* adsorbed SiIN(C(CH₃)(NCH₃))(CH₃) on the Co/Si-terminated (100) surface of CoSi: r2SCAN+rVV10//rev-vdW-DF2 (remark: the same calculation in rev-vdW-DF2 missed its lab check; an adsorbate has partly split; close to its periodic image, so may depend on the cell's size; the slab's lower magnetic state isn't used) formation energy relative to CH₄(g), NH₃(g), SiH₄(g), HI(g) and H₂(g) 1.18 eV
* Ta(NH)Br4 adsorbed on N-terminated ε-TaN(10-11): r2SCAN+rVV10//rev-vdW-DF2 (remark: the same calculation in rev-vdW-DF2 missed its lab check) ΔE_form (ref. Ta(s), HBr(g), NH₃(g), H₂(g)) -9.51 eV
* CH₂ adsorbate on Mo(110): optB88-vdW//rev-vdW-DF2 (remark: the same calculation in rev-vdW-DF2 missed its lab check) formation energy relative to CH₄(g) and H₂(g) 0.30 eV
* adsorbed NbH on Si-terminated NbSi₂(101̄2): optB88-vdW//rev-vdW-DF2 (remark: the same calculation in rev-vdW-DF2 missed its lab check; the surface itself rearranges) E_form (ref. Nb(s), H₂(g)) -0.05 eV